PBEsol gives Ti2Co (I4/mcm) a ρ_calc of 5.97 g/cm^3 and a N(E_F) of 1.38 per eV per atom.
r2SCAN predicts that TaW3SiP (#5) has a bulk modulus B of 285 GPa.